Simulation summary

compound & symmetry & theory & remark & total energy with respect to the Immm structure [meV atom⁻¹] \\
\hline
nitrogen (N) & P6$_3$/mmc & r2SCAN+D3(BJ) & - & 5.45 \\
calcium peroxide (CaO$_2$) & I4$_1$/amd & r2SCAN+rVV10 & doubtful: it includes the strain energy of another functional's geometry & 835.0 \\